## Ca4CeN4 [C2/m]
r²SCAN results
m$_n$* at 16° to the bc-plane normal: 0.41 mₑ
effective mass of electrons along the crystallographic b axis: 0.60 mₑ
electron effective mass in a direction tilted 16 degrees from the c axis: 0.70 mₑ

## Mg2AlO2(BO3) [Pbam]
r²SCAN results
electron effective mass along c: 0.37 mₑ
effective mass of electrons along the crystallographic b axis: 0.47 mₑ
conduction-band effective mass along a: 0.49 mₑ

## KBCF$_6$ [No. 14]
r²SCAN results
m$_n$* at 13° to the bc-plane normal: 0.94 mₑ
effective electron mass m*$_e$ (⊥ to that direction): 1.0 mₑ

## Bi$_2$Sn$_2$Se$_5$ [No. 164]
r2SCAN+rVV10 results
in-plane (ab) electron effective mass: 0.15 mₑ
electron effective mass along c: 1.0 mₑ

## Cs2Se5 [P212121]
r2SCAN+rVV10 results
electron effective mass along c: 0.70 mₑ
conduction-band effective mass along a: 1.4 mₑ
effective mass of electrons along the crystallographic b axis: 3.1 mₑ

## CaMn$_2$As$_2$ [No. 139]
r²SCAN results
in-plane (ab) electron effective mass: 1.1 mₑ
electron effective mass along c: 0.51 mₑ

## Sr3SeF3 [R-3]
r²SCAN results
in-plane (ab) electron effective mass: 1.6 mₑ
electron effective mass along c: 2.1 mₑ

## CdMnPoO$_6$ [No. 163]
r²SCAN results
in-plane (ab) electron effective mass: 0.48 mₑ
electron effective mass along c: 0.91 mₑ

## RbAgCl2 [Cmcm]
r2SCAN+rVV10 results
conduction-band effective mass along a: 0.37 mₑ
electron effective mass along c: 0.45 mₑ
effective mass of electrons along the crystallographic b axis: 0.46 mₑ

## Ag$_5$BiTe$_4$ [No. 59]
r2SCAN+rVV10 results
effective mass of electrons along the crystallographic b axis: 0.084 mₑ
conduction-band effective mass along a: 0.29 mₑ
electron effective mass along c: 0.43 mₑ

## C$_3$H$_9$F$_6$N$_3$O$_2$V$_2$ [No. 17]
r2SCAN+U+rVV10 results
conduction-band effective mass along a: 2.7 mₑ

## Sr$_2$InSbTe$_5$ [No. 36]
r2SCAN+rVV10 results
conduction-band effective mass along a: 0.14 mₑ
electron effective mass along c: 0.27 mₑ
effective mass of electrons along the crystallographic b axis: 0.57 mₑ

## Ga$_4$SnS$_7$ [No. 7]
r²SCAN results
conduction-band effective mass along a: 0.25 mₑ
effective mass of electrons along the crystallographic b axis: 0.36 mₑ
conduction-band effective mass normal to the (001) plane: 2.5 mₑ

## LiMnInCl$_4$ [No. 11]
r2SCAN+U+rVV10 results
effective mass of electrons along the crystallographic b axis: 1.3 mₑ
m$_n$* at 15° to the bc-plane normal: 2.0 mₑ
electron effective mass in a direction tilted 15 degrees from the c axis: 3.5 mₑ

## HoWO4Cl [C2/m]
r²SCAN results
electron effective mass at 24° from the a axis: 1.1 mₑ
effective mass of electrons along the crystallographic b axis: 1.3 mₑ
effective electron mass at 24° to the ab-plane normal: 2.0 mₑ

## La$_2$O$_2$(O$_2$) [No. 12]
r²SCAN results
electron effective mass at 40° from the a axis: 0.98 mₑ
effective mass of electrons along the crystallographic b axis: 1.1 mₑ
effective electron mass at 40° to the ab-plane normal: 8.9 mₑ

## Pb$_2$SnS$_4$ [No. 65]
r2SCAN+rVV10 results
electron effective mass along c: 0.28 mₑ
effective mass of electrons along the crystallographic b axis: 0.62 mₑ
conduction-band effective mass along a: 0.83 mₑ

## ZnSnAsP [I212121]
r²SCAN results
effective mass of electrons along the crystallographic b axis: 0.066 mₑ
conduction-band effective mass along a: 0.067 mₑ
electron effective mass along c: 0.072 mₑ

## KLuGeS$_3$ [No. 11]
r2SCAN+rVV10 results
effective mass of electrons along the crystallographic b axis: 0.18 mₑ
electron effective mass at 13° from the a axis: 4.5 mₑ
effective electron mass at 13° to the ab-plane normal: 14 mₑ

## Na$_2$HgSnSe$_4$ [No. 82]
r2SCAN+rVV10 results
in-plane (ab) electron effective mass: 0.25 mₑ
electron effective mass along c: 0.24 mₑ

## C$_{24}$H$_{26}$Cl$_{14}$N$_4$Si [No. 12]
r2SCAN+rVV10 results
effective mass of electrons along the crystallographic b axis: 13 mₑ
m$_n$* at 20° to the bc-plane normal: 13 mₑ
electron effective mass in a direction tilted 20 degrees from the c axis: 44 mₑ

## Sr$_3$Sc$_2$(SeO$_3$)$_6$ [No. 167]
r²SCAN results
in-plane (ab) electron effective mass: 6.6 mₑ
electron effective mass along c: 5.5 mₑ

## K$_3$CdPu$_2$O$_9$ [No. 164]
r²SCAN results
in-plane (ab) electron effective mass: 4.0 mₑ
electron effective mass along c: 24 mₑ

## ZnBeS2 [Pmc21]
r²SCAN results
effective mass of electrons along the crystallographic b axis: 0.28 mₑ
electron effective mass along c: 0.50 mₑ
conduction-band effective mass along a: 0.73 mₑ